Calculated properties

formula & space group & case & method & result & measured \\
\hline
alpha-BaZn2As2 & - & - & r2SCAN & electronic permittivity by r2SCAN 12.48 & - \\
monoclinic boron carbide & Cm, #8 & - & r2SCAN & density 2.54 g/cm³; energy above competing phases -42 meV/atom; cohesive energy 6.60 eV/atom & B4C (R-3m): density 2.6 g/cm³ (single crystal); B4C (rhombohedral, R-3m): cohesive energy 6.36 eV per atom (atomization energy from thermochemical data at 298 K) \\
tetragonal Ir2InB2 & I4/mmm, #139 & - & r2SCAN & energy of formation -0.24 eV per atom & - \\
NaLi2Bi & Fm-3m & (100) surface & r2SCAN & surface energy 0.60 J/m² & - \\